Crystal  Space group  System  Theory  Remark  Formation enthalpy [eV]
HfPd5Cu2  C2/m  neutral Hf vacancy, 32-atom cell, from the pure elements  SevenNet-0 (machine-learned potential)  -  4.0
Bi3Se3O  P6_3/m, hexagonal  neutral bismuth on the selenium site (Bi_Se), 28-atom cell, chemical potentials of the pure elements  LDA  doubtful: it includes the strain energy of another functional's geometry  0.9
Ba2Bi2O2Te3  C2/m  neutral Te vacancy (6-fold site), 27-atom cell, from the pure elements  r2SCAN  -  2.2
In6P2As3Sb  P3m1  neutral Sb-on-In antisite (site 3 of 6), 36-atom cell, from the pure elements  BEEF-vdW  doubtful: it includes the strain energy of another functional's geometry  0.2
TaSiC2  P-4m2, tetragonal  neutral silicon vacancy (V_Si), 32-atom cell, chemical potentials of the pure elements  HSE06  doubtful: it includes the strain energy of another functional's geometry  5.7
MgSc5Pt4  P4/mmm  neutral Sc vacancy (site 2 of 3), 40-atom cell, from the pure elements  r2SCAN  doubtful: a label or description may not fit the structure that was computed  1.9
PdNi5PtGe4  P3m1, trigonal  neutral platinum on the germanium site (Pt_Ge) (7-fold site), 33-atom cell, chemical potentials of the pure elements  PBEsol  -  1.5
ScSi2NbO8  I-4, tetragonal  neutral interstitial fluorine atom (F_i), 48-atom cell, chemical potentials of the pure elements  r2SCAN  -  2.0